crystal; space group; system; functional; remark; result
the reaction Ir(MeCp)(cod)* → Ir(cyclo[C(CH2)CHCHCHCH])(cod)* + H* on Ir(211) precovered with 7.7 NH per nm²; -; 1.82 nm² cell, cod: 1,5-cyclooctadiene; RPBE//rev-vdW-DF2; it binds differently on the clean surface; energy of the transition state less that on the clean surface, both relative to the gas 2.45 eV
Sn on Ga's site with added H near the interface of amorphous Al2O3 on β-Ga2O3(-201); -; 2.3 Å into the β-Ga2O3 from interface 1; r2SCAN; "one site in one model; shallow levels aren't counted; its depth differs with its charge"; stable charge across the gap of β-Ga2O3 2 e
gaseous Ge(CH2tBu)Cl3; -; name: trichloro(neopentyl)germane; G0W0@ωB97X-D3(BJ)//ωB97X-D3(BJ); -; "binding energy of occupied level 13 (counted from the highest, with levels of like energy grouped) 16.1 eV; binding energy of occupied level 14 (counted from the highest, with levels of like energy grouped) 17.6 eV; binding energy of occupied level 15 (counted from the highest, with levels of like energy grouped) 18.6 eV"
clean β-Ga2O3(010); -; reaction GaCl3(PEt3)2* + 3 H* (on O) → Ga vacancy holding 3 H + GaCl3(PEt3)2(g) at a top Ga atom (originally bonded to 3 O), 1.37 nm² cell; rev-vdW-DF2//r²SCAN+rVV10; "not checked against measurements; a state may be metastable; crowded by its periodic images; the surface is metastable, as it has a lower form"; desorption energy of the etch product 2.48 eV
a-InGaO (In:Ga = 2:1); -; O atom (bonded to 2 In and 1 Ga at 1.90 to 2.11 Å), defect-free, quenched sample 6; r²SCAN with semicore states; "such values missed their lab check; a learned potential made the glass"; quadrupole coupling C_Q of ¹⁷O 3.90 MHz
fluorinated (-111)-oriented slab of monoclinic HfO2 with 18.3 × 10¹⁴ fluorine atoms per cm²; -; "ligand transfer F* + Al(CH3)3 → CH3* + AlF(CH3)2, which hands CH3 to a top Hf atom (originally bonded to 5 F and 3 O; already with 1 CH3 in place of as many F), 1.31 nm² cell"; HSE06-D3(BJ)//r²SCAN+rVV10; "r2SCAN+rVV10 missed its lab check on barriers; a higher saddle may lie on the way; a surface atom is also pulled from its site; the starting surface has a lower form; the surface is metastable, as it has a lower form"; "activation barrier (from the adsorbed state) 0.81 eV; transition-state energy (relative to the separated reactants) -0.10 eV; reverse barrier (from the adsorbed products) 1.62 eV"
aqueous cleavage of the Si-C bond of Si(OH)F2-CH2SiH3 (a cluster model of SiC or SiCO) by F⁻ with NH4⁺; -; 3 further explicit waters, etchant at 1 mol/L, its parts already together, associative path; r²SCAN-D4/SMD//B3LYP-D4; "this method missed its lab check; the change with temperature is unreliable; B3LYP-D4 and ωB97M-V disagree, so the saddle may be misplaced"; log10 of the Eyring rate per bond in s⁻¹ (80 °C, 1 mol/L of preassociated etchant) -6.9
rhombohedral Sb2Te3; R-3m; interstitial Ag; DD-RSH-CAM; -; distance from the Ag atom to its nearest neighbour, Te (charge +1) 2.95 Å
hexagonal La2O3; P-3m1; Al on La's site next to interstitial O, charge +1, spin 1/2, about C1 symmetry, nucleus: La with 7 O at 2.34 to 2.82 Å, 5.02 Å from the atom with the most spin; DD-PBE0 on HSE06 geometries; the isotropic part lacks core polarization; "isotropic ¹³⁹La hyperfine coupling a 10.4 MHz; axial ¹³⁹La hyperfine coupling b (A∥ = a + 2b) 1.70 MHz"
non-crystalline As2Se3; -; one triplet O2 molecule, at one cell's bottleneck, centred 2.22 Å from the nearest atom of the undisturbed glass, closest contact O to As 2.83 Å; r²SCAN on r²SCAN+rVV10 geometries; "not checked against measurements; a learned potential made the glass; the search can miss sites where the gas takes an electron or reacts; what the saddle joins is unconfirmed; one of the path's saddles is unconfirmed, so the barrier may be too low; the top is approximate, as no saddle converged"; "barrier to permeation (highest point of the easiest path through the glass, relative to the free gas) 0.81 eV; barrier to diffusion (highest point of the easiest path through the glass, relative to the lowest site) 0.80 eV"
Si–N bond cleavage by H3PO4 together with H3O⁺ in the silicon nitride cluster model Si(NHSiH3)2F-NHSiH3 in aqueous solution; -; 3 further explicit waters, etchant at 1 mol/L, its parts already together, associative path; ωB97M-V/SMD//B3LYP-D4; "this method missed its lab check; ωB97M-V's Si-N barriers are far below those from measured etch rates"; "Gibbs energy barrier at 25 °C (largest rise from the reactants or any minimum reached first) 28.9 kJ/mol; log10 of the Eyring rate per bond in s⁻¹ (25 °C, 1 mol/L of preassociated etchant) 7.7"
Al2Ti; Cmmm; interstitial C next to a vacancy of Al, vacancy on the 2d Al site, in a hole beside the vacant site, with the a axis shorter than b; LAK + defect scattering theory; "not checked against measurements; probably only metastable against splitting into two defects"; residual resistivity in the dilute limit (averaged over directions) 15.8 μΩ cm per at.%
a-InZnO (In:Zn = 2:1); -; "In atom (bonded to 6 O; 2.97 Å from the defect) at interstitial H (charge -1; as H on metal; nearest metals In at 1.9 Å, In at 2.0 Å, Zn at 2.5 Å, Zn at 2.8 Å and In at 3.0 Å)"; r2SCAN; "not checked against measurements; a learned potential made the glass; usually not the lowest form at this charge; without the cell's charged background, about 0.2 eV higher per unit of positive charge; with the core hole its sign may differ"; "initial-state In 1s binding-energy shift (relative to its element's mean in the defect-free film) -0.58 eV; initial-state In 1s binding-energy shift (relative to the same atom without the defect) -0.23 eV"
ZrHfO4; Pc; W on the Hf site, polar orthorhombic phase, Hf and Zr in alternate (001) planes, charge -1, spin 3/2, about C1 symmetry, nucleus: O with 1 Hf at 2.03 Å and 2 Zr at 2.03 to 2.14 Å, 2.8 Å from the atom with the most spin; r²SCAN on HSE06 geometries; -; net spin on the atom (in its Voronoi cell) 0.038 electrons
hydroxylated wurtzite ZnO(0001) (5.6 bridging OH/nm²); -; "C atom (in C4H10Al; bonded to 3 H and C; 4.0 Å above the adsorbate-free surface's top heavy atom) of reacted AlEt3 (split into C4H10Al (on O) and C2H5 (on Zn)), coverage 0.92 per nm²"; r²SCAN on r²SCAN+rVV10 geometries; "the slab has an unscreened polarization field; other products may be lower"; "Bader charge of C (ground state) 0.00 e; Bader charge of C (with the core hole, counting its charge) -1.09 e; adsorbate's gain of Bader electrons with the core hole (which overstates the charge transfer) 0.17"
pristine Si(001)(2×1); -; band of the antisymmetric Sn-H stretch of SnH3 bonded to Ge (one mode per cell) at the reacting site after the step SnH4(g) → SnH3* + H* (at neighbouring atoms of two dimers in one row (bare Ge and bare Ge)), 2.4 nm² cell; PBEsol; the product may have lower forms; mean length of the stretching bonds 1.711 Å